DFT results

Zn4Ba4N in I4/mmm, Rb(Ba), on 1 of 16 sublattice sites by HSE06 hybrid DFT → electronic density of states near the Fermi level (within about 0.4 eV) 0.623 states/eV per atom
Ti6ZrSb6 in P6/mmm, (10-11) slab, 8.6 Å thick film by vdW-DF2 → electronic density of states near the Fermi level (within about 0.2 eV) 0.931 states/eV per atom
anti-CdI2-type Ti2O in P-3m1, F(O), on 1 of 9 sublattice sites by SevenNet-l3i5 (machine-learned potential) → substitution energy E_sub 1.02 eV
Zn2CuAg in I-4m2, (100) slab, 5.6 Å thick film by DFT-LDA → work function Φ 4.65 eV
Ru3PtAl4 in R-3m, (11-20) surface, 6.3 Å film by PET-MAD-S 1.6 (machine-learned potential) → surface energy per unit area 2.43 J m⁻²
Co5Hf in F-43m, V(Hf) (q = 0), Co-rich limit, 24-atom supercell by r2SCAN meta-GGA → defect formation energy 3.10 eV
Hg2Cd2SSe3 in P3m1 by r2SCAN meta-GGA → lattice constant a 4.314 angstrom, c lattice constant 14.06 angstrom
Al6ZrSc2 in P6/mmm by PET-MAD-S 1.6 (machine-learned potential) → C44 77.19 GPa, polycrystalline Poisson's ratio ν (Hill average) 0.203, speed of sound (longitudinal, polycrystalline) 7.059 km s⁻¹, transverse sound velocity vt of the polycrystalline aggregate 4.310 km s⁻¹, elastic Debye temperature θD 540.4 K
Sn5AlMn6Zr in P-6m2 by PBEsol+DMFT → maximum dynamically screened moment of a d shell in the paramagnetic state 2.213 μB, largest instantaneous d-electron local moment 2.792 μB
TaVWSi6 in Fmm2 by HSE06 hybrid DFT → calculated energy gap 0.00 eV
Ti4CuAl in P4/mmm, neutral Ti vacancy (next to 4 Al and 8 Ti), 24-atom cell by r2SCAN meta-GGA → mean outward relaxation of the nearest neighbours around the defect -0.043 angstrom, largest displacement of a host atom 0.101 angstrom
InNbTi2 in Cmcm, (001) slab, 7.1 Å thick film by r²SCAN+SOC → work function Φ 4.31 eV
Al4Co5Fe in P4/mmm, (110) slab, 4.0 Å thick film by HSE06 hybrid DFT → magnetization M 1.18 μB/atom
CrSrF4 in I4/mcm, O(F), on 1 of 16 sublattice sites by LDA+U → calculated maximum gap around the Fermi energy 1.641 eV, calculated HOMO-LUMO gap 1.641 eV
Sc4GaTe2Se in P2/m, neutral Te vacancy (site 1 of 2), 32-atom cell, from the pure elements by HSE06 hybrid DFT (remark: doubtful: it includes the strain energy of another functional's geometry) → defect formation energy 3.80 eV
PdCaO3 in Cmcm by DFT-LDA → hole conductivity effective mass (directional harmonic mean) 2.027 m₀
CoCeSb2 in P4/nmm, (101) slab, 11.8 Å thick film by GAM (remark: doubtful: it includes the strain energy of another functional's geometry) → surface energy per unit area 0.67 J m⁻²
Sc2IrCrO8 in Cmmm, neutral Sc vacancy, 24-atom cell by vdW-DF-cx → electronic density of states near the Fermi level (within about 0.4 eV) 0.397 states/eV per atom, spin polarization near the Fermi level -2.76 %, net magnetic moment of the simulation cell (spin only) 1.01 μB, maximum local spin moment 1.087 μB
PtScMg in P-62m by HSE06 hybrid DFT → calculated energy gap 0.00 eV
Al2Si2O7 in P21/c, (010) slab, 14.0 Å thick film by HSE06 hybrid DFT → calculated energy gap 6.10 eV
Rh4Fe in I4/mmm, N(i) (q = 0), periodic cell with 25 atoms by HSEsol (remark: not the ground state) → net magnetic moment of the simulation cell (spin only) 19.47 μB, maximum local spin moment 3.603 μB
Ruddlesden-Popper Fe2Sr3O6, (101) slab, 7.5 Å thick film by AM05 (remark: not the ground state) → magnetization M 0.82 μB/atom
MoPAs in C2/m, (110) slab, 11.8 Å thick film by DFT (PBEsol) → surface energy per unit area 1.49 J m⁻²
LaAu3 in P63/mmc by r2SCAN meta-GGA → cell volume per atom 22.7 Å³ per atom